DFT results

Crystal  Case  Theory  Remark  Shortest Ti-Rh distance from the solute [Å]  Bader charge of the Ti solute [e]  Hirshfeld magnetic moment of the Ti solute [μB]  Voronoi volume of the Ti solute [Å³]
titanium at the coincidence-lattice interface of rhodium (111) with the tantalum-terminated (0001) face of WC-type TaN  lowest-energy site, one solute atom per 1.00 nm², 16:13 surface unit cell match, twist angle 13.9°, TaN strain 1.5% and 1.5%  r2SCAN meta-GGA  an idealized interface, with no sites tried inside the TaN  2.65  1.54  0.00  13.7